Computed values

ordered PtS₀.₅SeTe₀.₅, two-dimensional crystal / PBE+D3(BJ) (remark: doubtful) / valence band maximum below the vacuum level: 5.03 eV
MnAl₂O₄ spinel, neutral antisite Al on the Mn sublattice, 28-atom cell, from the pure elements / r2SCAN / E_f: 0.49 eV
InBiTaSbO₈ (Cm) / PBE / theoretical VBM–CBM gap: 2.18 eV
MoP (P-6m2), (11-20) face, 8.0 Å film / PBEsol / surface energy γ: 2.76 J m⁻²
InAlNSb (R3m), neutral In vacancy defect, 28-atom cell, from the pure elements / LDA (remark: doubtful: it includes the strain energy of another functional's geometry) / E_f: 1.34 eV
ordered GeSb₂Se₀.₅Te₃.₅ (P1), Cd replacing Sb (site 3 of 4), 1 in 8 / optB88-vdW / theoretical largest spacing between adjacent energy levels near the Fermi level: 0.269 eV / theoretical E_LUMO − E_HOMO: 0.000 eV
Pb₃S₂Se (P-3m1) / SevenNet-0 (machine-learned potential) / elastic stiffness coefficient c44: 34.01 GPa / ν_VRH: 0.300 / aggregate compressional wave velocity VP: 3.168 km s⁻¹ / transverse elastic wave velocity in the polycrystal: 1.694 km s⁻¹ / Debye temperature from elastic constants: 185.3 K
CuAl2-type Fe₂B, (101) face, 6.4 Å film / MACE-MPA-0 (machine-learned potential) / surface energy γ: 2.75 J m⁻²
PbSb2O6-type CaSb2O6 (P-31m), (11-20) surface, 5.3 Å film / r2SCAN+D4 / EA: 4.33 eV
ordered GaSe₀.₇₅S₀.₂₅ (P3m1) / PBE+D3(BJ) / theoretical largest spacing between adjacent energy levels near the Fermi level: 0.907 eV / theoretical E_LUMO − E_HOMO: 0.907 eV
ordered PbZr₀.₅Ti₀.₅O₃ (Amm2), (010) face, 12.0 Å film / PBE / EA: 2.87 eV
MgV₂O₆ (C2/m), (110) face, 9.6 Å film / LDA / theoretical lowest direct bandgap: 2.515 eV
ScTaGe₂Te₂ (P4mm), neutral antisite Te on the Ge sublattice, 24-atom cell / PBEsol / average outward movement of the atoms coordinating the defect site: 0.091 Å / max. displacement of host atoms: 0.172 Å
Na2H (P-3m1), neutral H interstitial, 27-atom cell / optB88-vdW / density of states within about 0.4 eV of the Fermi energy: 0.173 states/eV per atom
cotunnite-type BaCl₂, (001) face, 4.7 Å film / HSE06@PBE / EA: 1.64 eV
bcc Fe (Im-3m), (110) face, 9.8 Å film / PBEsol / surface energy γ: 2.92 J m⁻²; vs experiment: Fe (bcc, Im-3m): mean surface energy = 2.1 J/m²
Pt8S4SbSe11 (P3m1) / PBE+D3(BJ) / density of states within about 0.4 eV of the Fermi energy: 0.263 states/eV per atom
β-Si₃N₄, Ge replacing Si, 1 in 12 / HSE06@PBE / theoretical largest spacing between adjacent energy levels near the Fermi level: 5.613 eV / theoretical E_LUMO − E_HOMO: 5.613 eV; vs experiment: undoped Si3N4 (amorphous): band gap = 5.0 eV (298 K)
NbWSSe₃ (P3m1), vanadium replacing W, 1 in 4 / PET-OMAD-S (machine-learned potential) (remark: doubtful: it includes the strain energy of another functional's geometry) / energy of substitution: -0.44 eV
Zr2Sn3Se10 (C2/m) / r2SCAN+D3(BJ) / lattice constant a: 14.25 Å / unit-cell edge length b: 3.803 Å / c-axis lattice parameter: 14.56 Å / density: 5.607 g/cm³ / ⟨dNN⟩: 2.691 Å / conventional unit-cell parameter β: 93.97 deg
bcc In, (001) face, 7.4 Å film / PBEsol / work function Φ: 4.17 eV; vs experiment: In (I4/mmm): work function = 4.09 eV (polycrystal, photoelectric effect)
Co₂AgCu (P4mm) / PBE / lowest zone-center optical phonon frequency (negative if imaginary): 96.14 cm-1
Sn4As3P (Pm-3m) / SevenNet-0 (machine-learned potential) / B0: 46 GPa
ordered Sn₀.₄Ge₀.₆ (Cm), In replacing Ge (site 6 of 6), 1 in 18 / PBEsol / energy of substitution: 0.44 eV
wurtzite CuCl (P63mc), (10-10) surface, 13.2 Å film / vdW-DF / EA: 4.26 eV
CrTiHfN₃ (Imm2), (010) face, 8.6 Å film / vdW-DF-cx / theoretical VBM–CBM gap: 0.00 eV
Pt5S4Se6 (P1), neutral Pt vacancy (site 2 of 5), 30-atom cell / MS2 / density of states within about 0.4 eV of the Fermi energy: 0.303 states/eV per atom
Mg2SiO4 (P-3m1), N substituting for O (site 2 of 2), 12.5% N / PBEsol+D3(BJ) / net spin magnetization integrated over the cell: 1 μB / largest atomic spin magnetic moment: 0.266 μB
HfZr₂N₃ (Immm), (001) face, 4.8 Å film / PBEsol / work function Φ: 3.19 eV
NaLiNb2O6 (R3) / MACE-MPA-0 (machine-learned potential) / alloy formation enthalpy from the R-3 parent compounds NaNbO₃ and LiNbO₃: 6.894 meV atom⁻¹
NiFe (P4/mmm), (110) face, 6.9 Å film / PBEsol / density of states within about 0.2 eV of the Fermi energy: 1.218 states/eV per atom / spin polarization P close to the Fermi level: -67.32 % / largest atomic spin magnetic moment: 2.891 μB
ordered GaTe₀.₂₅Se₀.₇₅ (P2/m) / PET-OMAD-S+D3(BJ) (machine-learned potential) / B0: 37 GPa